DFT results

TiHf3O8 (space group P-4m2) by PBE+rVV10L → computed smallest valence-to-conduction band gap at the same k-point 2.309 eV